Computed values

We ran BEEF-vdW on TiNbGe2Si2 [#22] and found that its mean atomic volume is 15.3 Å^3/atom.

We ran DFT-LDA on YScInAl [#99] and found that its mean atomic volume is 21.4 Å^3/atom.

We ran DFT (PBEsol) on ordered FrK2I2Br0.5Cl0.5 [#8] and found that its mean atomic volume is 44.0 Å^3/atom.

When MnFe2Co3 [#123] (+2.4% biaxial strain parallel to (110)) is calculated with DFT (PBEsol), the mean atomic volume is 11.5 Å^3/atom.

When BeCdSi2As4 [#82] (-1.5% axial strain in the [001] direction) is calculated with WC, the mean atomic volume is 21.1 Å^3/atom.

When Sc2AgCu [#63] is calculated with hybrid DFT (HSE06), the mean atomic volume is 18.9 Å^3/atom.

We ran rSCAN on BaCaIn2Al2Te8 [P422] and found that its mean atomic volume is 36.0 Å^3/atom.

When Mg4ZnO5 [I4/m] is calculated with DFT (PBEsol), the mean atomic volume is 9.4 Å^3/atom.